First-principles data

FeNi7 [Fm-3m], (100) surface, ending in 4 Ni over FeNi3 and, on the other side, ending in FeNi3 over 4 Ni / r²SCAN / avg. surface energy γs: 2.57 J m-2 / directionally averaged mean tensile surface stress f: 2.3 N/m
intermetallic Ru2Sn3 [P-4c2], (001) face, Ru termination above 2 Sn and, on the other side, RuSn2 termination above Ru / r²SCAN / avg. surface energy γs: 1.68 J m-2 / directionally averaged mean tensile surface stress f: 1.0 N/m
silver copper indium telluride (AgCuIn2Te4) [I-4], (101) face, Ag termination above Te and, on the other side, Te termination above In, Te and In / r2SCAN+rVV10 / avg. surface energy γs: 0.46 J m-2 / directionally averaged mean tensile surface stress f: 0.2 N/m
nickel palladium aluminum phosphide (Ni4PdAlP) [P4/mmm], (101) face, Pd termination above Ni and, on the other side, Ni termination above Ni and AlP / r²SCAN / avg. surface energy γs: 2.09 J m-2 / directionally averaged mean tensile surface stress f: 1.7 N/m
strontium titanium ruthenium oxide (Sr3TiRuO7) [I4mm], (101) face, half a plane of O termination above RuO, O and Sr and, on the other side, half a plane of O termination above TiO, O and Sr / r²SCAN / avg. surface energy γs: 1.25 J m-2 / directionally averaged mean tensile surface stress f: 0.9 N/m
Ag2 Ge1 Si1 Sr1 [I4mm], (001) face, Ge termination above Sr and, on the other side, 2 Ag termination above Si / r²SCAN / avg. surface energy γs: 1.00 J m-2 / directionally averaged mean tensile surface stress f: -0.5 N/m
yttrium hafnium nitride (Y2Hf2N3) [C2/m], (100) face, Hf termination above 2 N and, on the other side, Y termination above N / r²SCAN / avg. surface energy γs: 2.36 J m-2 / directionally averaged mean tensile surface stress f: -0.2 N/m
hexagonal WC [P-6m2], (10-11) face, C termination above W and, on the other side, W termination above C / r²SCAN / avg. surface energy γs: 4.05 J m-2 / directionally averaged mean tensile surface stress f: 5.0 N/m [measured: WC (P-6m2): mean surface energy = 2.8 J/m²]
orthorhombic Ba2TmCu3O7, (001) face, Cu termination above 2 O and, on the other side, Ba termination above O / r²SCAN / avg. surface energy γs: 0.74 J m-2 / directionally averaged mean tensile surface stress f: 1.6 N/m
intermetallic Sc5MgCo4 [P4/mmm], (100) face, Co (out of MgCo4) termination above 5 Sc and, on the other side, MgCo3 (out of MgCo4) termination above 5 Sc / r²SCAN / avg. surface energy γs: 1.85 J m-2 / directionally averaged mean tensile surface stress f: 0.8 N/m
Mo3 S4 Se4 W1 [P3m1], (0001) face, Se termination above Mo, Se, Se, Mo, Se, S and W and, on the other side, S termination above Mo, S and S / r2SCAN+rVV10 / avg. surface energy γs: 0.20 J m-2 / energy per unit area to cleave the crystal: 24.9 meV/Å^2 / directionally averaged mean tensile surface stress f: 0.0 N/m
intermetallic Y2Ni3PdGa4 [P-4m2], (100) face, YNiPdGa2 termination above YNi2Ga2 and, on the other side, YNi2Ga2 termination above YNiPdGa2 / r²SCAN / avg. surface energy γs: 1.50 J m-2 / directionally averaged mean tensile surface stress f: 0.9 N/m
Ca3ZnO4 [P4/mmm], (210) surface, ending in Ca2O2 over CaZnO2 and, on the other side, ending in CaZnO2 over Ca2O2 / r²SCAN / avg. surface energy γs: 0.93 J m-2 / position of filled surface states above the valence band edge: 0.18 eV / onset of empty surface states below the bulk CB edge: 0.47 eV / directionally averaged mean tensile surface stress f: 0.3 N/m
intermetallic Ba2IrPtIn4 [Amm2], (001) face, Ba termination above 2 In and Ir and, on the other side, Ba termination above 2 In and Pt / r²SCAN / avg. surface energy γs: 0.67 J m-2 / directionally averaged mean tensile surface stress f: 1.0 N/m
Fe2Rh4ZnGa [P4/mmm], (101) surface, ending in 2 Rh over 2 Fe and, on the other side, ending in ZnGa over 2 Rh / r²SCAN / avg. surface energy γs: 2.60 J m-2 / directionally averaged mean tensile surface stress f: 2.2 N/m
Ca4N2S [Cmcm], (001) surface, ending in Ca over N and, on the other side, ending in CaS over Ca / r²SCAN / avg. surface energy γs: 0.84 J m-2 / onset of empty surface states below the bulk CB edge: 0.56 eV / directionally averaged mean tensile surface stress f: 0.1 N/m
NiGe [C2/m], (100) surface, ending in Ge over Ni and, on the other side, ending in Ge over 2 Ni / r²SCAN / avg. surface energy γs: 1.19 J m-2 / directionally averaged mean tensile surface stress f: 0.5 N/m
Heusler YPd2Sb, (100) face, 2 Pd termination above YSb and, on the other side, YSb termination above 2 Pd / r²SCAN / avg. surface energy γs: 1.05 J m-2 / directionally averaged mean tensile surface stress f: 0.7 N/m
hexagonal MgB2, (10-10) face, Mg termination above B and, on the other side, B termination above B / r²SCAN / avg. surface energy γs: 2.29 J m-2 / directionally averaged mean tensile surface stress f: 0.0 N/m
intermetallic Ba2Mg3In5 [P-4m2], (001) face, half a plane of Ba termination above In / r²SCAN / avg. surface energy γs: 0.82 J m-2 / directionally averaged mean tensile surface stress f: 0.1 N/m
intermetallic SrAu6In4 [P-6], (10-10) face, half a plane of Au termination above Au and In and, on the other side, half a plane of Au termination above Au, In, In, Au, Au and Sr / r²SCAN / avg. surface energy γs: 0.73 J m-2 / directionally averaged mean tensile surface stress f: 0.2 N/m
C5A3 (Ca5Al6O14), (100) face, 2 O termination above CaAl and, on the other side, CaAl2O4 termination above 2 O / r²SCAN / avg. surface energy γs: 1.64 J m-2 / position of filled surface states above the valence band edge: 1.31 eV / onset of empty surface states below the bulk CB edge: 0.75 eV / directionally averaged mean tensile surface stress f: -1.0 N/m
barium rhodium iridium germanide (Ba2Rh3IrGe4) [P-4m2], (101) face, 2 Ge termination above 2 Rh and, on the other side, 2 Ge termination above RhIr / r²SCAN / avg. surface energy γs: 1.30 J m-2 / directionally averaged mean tensile surface stress f: 0.6 N/m
Sc6IrSb2 [P-62m], (11-20) surface, ending in 2 Sc over IrSb2 and, on the other side, ending in Sc over 2 Sc / r²SCAN / avg. surface energy γs: 1.08 J m-2 / directionally averaged mean tensile surface stress f: 0.8 N/m